{"formula": "ZnIn₂SnSb₄ (110) surface", "sg": "I4̄2m, No. 121", "case": "terminated by ZnSnSb₂ over Sb and, on the other side, terminated by Sb over 2 In", "xc": "r2SCAN+rVV10", "mean surface energy [J/m²]": 0.60, "mean tensile surface stress averaged over directions [N/m]": 0.4}
{"formula": "rhombohedral lanthanum aluminum oxide", "sg": "R3̄c, No. 167", "case": "Al vacancy paired with a H interstitial defect", "xc": "r2SCAN", "remark": "at or just beyond a band edge in HSE06", "transition level above valence band (-2/-4) [eV]": 4.68}
{"formula": "Ru₂MnAl (110) surface", "sg": "Fm3̄m, No. 225", "case": "terminated by Ru₂MnAl over Ru₂MnAl", "xc": "r2SCAN", "tensile surface stress averaged over directions [N/m]": 1.9}
{"formula": "AgHg₂AlSe₄", "sg": "I4̄2m, No. 121", "case": "Se vacancy, in the growth that favours it most", "xc": "r2SCAN+rVV10 with HSE06 band edges", "remark": "further charges may be stable", "formation energy with Fermi level at valence band top (charge +2) [eV]": 0.43, "formation energy with Fermi level at valence band top (charge 0) [eV]": 1.27}
{"formula": "BAs", "case": "Hf migration by the interstitial mechanism, zinc-blende, charge +2", "xc": "RPA+ on HSE06's orbitals", "remark": "r2SCAN's value in the smaller cell, where this and the later corrections are taken, differs from the larger cell's by 0.24 eV; this method missed its lab check", "migration barrier (in all three dimensions) [eV]": 2.45}
{"formula": "cubic perovskite strontium chromite (211) surface", "sg": "Pm3̄m, No. 221", "case": "terminated by half a plane of O over SrCrO", "xc": "r2SCAN", "work function [eV]": 4.7}
{"formula": "Mo", "sg": "Im-3m", "xc": "r2SCAN", "formation energy [eV per atom]": 0.0}
{"formula": "SrNi₄O₈", "sg": "R3̄m, No. 166", "xc": "r2SCAN+U", "nearest neighbours (Ni–O) [Å]": 1.87, "nearest neighbours (Sr–O) [Å]": 2.52}
{"formula": "disilicon dinitride oxide", "sg": "Cmc2₁, No. 36", "case": "P incorporated on the N sublattice, in the growth that favours it most", "xc": "r2SCAN with HSE06 band edges", "remark": "further charges may be stable", "formation energy with Fermi level in mid gap [eV]": 2.18}
{"formula": "Ba₃O (010) surface", "sg": "Cmme, No. 67", "case": "terminated by Ba over O and, on the other side, terminated by Ba over Ba and O", "xc": "r2SCAN+rVV10", "mean surface energy [J/m²]": 0.29, "mean tensile surface stress averaged over directions [N/m]": 0.2}
{"formula": "AgCr₂Te₄", "sg": "Fd3̄m, No. 227", "case": "neutral Te vacancy, Te-rich", "xc": "r2SCAN+rVV10", "unrelaxed formation energy [eV]": 2.34, "change of net moment [μB]": 0.7}
{"formula": "Na₂Cu₂ZrS₄", "sg": "C2/m, No. 12", "case": "Zr-on-Cu antisite defect, in the growth that favours it most", "xc": "r2SCAN with HSE06 band edges", "remark": "further charges may be stable", "formation energy with Fermi level in mid gap [eV]": 2.39}
{"formula": "Hf₂RhIrAs₂", "sg": "Pm, No. 6", "case": "Ir vacancy, site 1b at 0.69 0.5 0.56", "xc": "r2SCAN with HSE06 band edges", "transition level above valence band (+1/0) [eV]": 0.56, "transition level below conduction band (+1/0) [eV]": 0.00}
{"formula": "h-gallium monotelluride", "case": "I incorporated on the Te sublattice", "xc": "HSE06", "remark": "further charges may be stable", "transition level above valence band (+1/-1) [eV]": 0.79, "transition level below conduction band (+1/-1) [eV]": 0.10}
{"formula": "InGa₇As₈", "sg": "F4̄3m, No. 216", "case": "In-on-Ga antisite defect, site 4b at 0.5 0.5 0.5, in the growth that favours it most", "xc": "r2SCAN with HSE06 band edges", "formation energy with Fermi level at valence band top (charge 0) [eV]": 0.04}
{"formula": "anti-Th3P4-type Pr₄Bi₃ (100) surface", "case": "terminated by half a plane of Pr over Bi and, on the other side, terminated by half a plane of Pr over 2 Bi", "xc": "r2SCAN+rVV10", "mean surface energy [J/m²]": 0.93, "mean tensile surface stress averaged over directions [N/m]": 0.1}